molybdenite (molybdenum disulphide) [P6_3/mmc], carbon on the molybdenum site, in the growth that favours it most, with chemical potentials relative to the elements of 0 eV for C and -2.97 eV for Mo by r2SCAN+rVV10 with HSE06 band edges (remark: not checked against measurements) → ΔEf(q = +1) with the Fermi energy at the VBM 4.94 eV
CuAu-I ordered GaInAs2 [P-4m2], titanium on the gallium site, net spin 0 μB at charge +1 and 1 μB at charge 0 by DD-r2SCAN (remark: such values missed their lab check) → vertical transition energy for radiative electron capture, initial charge state +1 0.18 eV, vertical photoionization energy for electron emission from charge state 0 0.47 eV, vertical photoluminescence energy for hole capture at charge 0 0.19 eV, optical ionization energy (vertical) for hole detrapping from charge +1 0.47 eV
a single Ni adatom on Al(111) under 1.5% of biaxial tension by PBEsol (remark: not checked against measurements) → Ea for hopping along the fast-diffusion direction 0.128 eV, energy barrier for the exchange mechanism with a surface atom 0.046 eV
4H-silicon carbide [P6_3mc], fluorine on the carbon site next to titanium on the silicon site, 4H polytype, charge 0, spin 1/2, on the hexagonal site of Si and the quasi-cubic site of C, about Cs symmetry, nucleus: F with 1 Si at 1.62 Å and 1 Ti at 2.02 Å, part of the defect, 2.02 Å from the atom with the most spin by PBEsol on HSE06 geometries → atomic spin population (Voronoi partitioning) 0.060 electrons